{"formula": "Cu single atom + V_Se(top) + V_Se(bottom), nearest pair, in free-standing 1T-PtSe2 monolayer", "case": "at the transition state for passing through", "xc": "r²SCAN+rVV10", "deformation energy of the sheet [eV]": 0.75}
{"formula": "Ga-doped polar orthorhombic ZrO2 (Pca2₁) with Ga on 6.25% of cation sites and charge-compensating vacancies on 1.56% of O sites", "case": "stress-free, one quasi-random Zr30Ga2O63 cell, single domain, axis 1 the long one and 3 along the polarization as counted from fluorite", "xc": "LDA", "remark": "not checked against measurements", "elastic stiffness C44 [GPa]": 68, "elastic stiffness C55 [GPa]": 63, "elastic stiffness C66 [GPa]": 103}
{"formula": "crystalline InGaZnO4 (R3m) at a substitutional Ge doping level of 1.4×10²¹/cm³ (Zn-site fraction 11.1%)", "case": "crystal with Ga and Zn in separate layers, periodic array of neutral dopants, at the undoped r2SCAN lattice, no spin-orbit coupling", "xc": "r²SCAN", "remark": "the same calculation in HSE06 missed its lab check", "calculated change in Eg on adding as many electrons to the undoped host in jellium [eV]": -0.001, "increase in the absorption threshold energy on adding the same number of electrons to the undoped host in jellium [eV]": 1.893, "optical effective mass m*_opt of the dopant-free host with as many extra electrons and a uniform neutralizing background [m_0]": 0.633, "bare plasma energy of the jellium-doped host at the same electron density [eV]": 2.44}
{"formula": "transfer of one hydrogen atom from adsorbed H2O to the Mo/N-terminated β-Mo2N(001) surface to leave adsorbed OH", "xc": "harmonic transition-state theory on r²SCAN+rVV10//rev-vdW-DF2", "remark": "the same calculation in rev-vdW-DF2 missed its lab check on barriers", "lg(k_fwd/s⁻¹) at 200 °C": 8.3, "lg(k_fwd/s⁻¹) at 300 °C": 9.1, "lg(k_fwd/s⁻¹) at 400 °C": 9.6, "log₁₀(k_−1/s⁻¹), reverse step, per site with θ = 1 for each reacting adsorbate, T = 300 °C": 2.7, "log10 of the reaction probability per gas-surface collision at 300 °C": 0.0}